First-principles data

crystal & space group & method & effective mass of electrons [m0] & experiment \\
\hline
Ba2Zr6BBr17 & I4/m & r2SCAN+rVV10 & 2.70 & - \\
YCuS2 & R-3m & r2SCAN+rVV10 & 0.74 & - \\
KI (potassium iodide) & Fm-3m & r2SCAN+rVV10 & 0.34 & electron mass = 0.4 m_e (band mass, cyclotron resonance) \\
Sr2NiH6 & Cmce & r²SCAN & 0.51 & - \\
GaBr2 (digallium tetrabromide) & R3c & r2SCAN+rVV10 & 3.30 & - \\
Rb2Pb(OH)6 & R-3 & r²SCAN & 0.53 & - \\
RaEuCuFeO5 & P4mm & r2SCAN+U & 14.00 & - \\
Ag3(PF6)Cl2 & C2/m & r²SCAN & 0.54 & - \\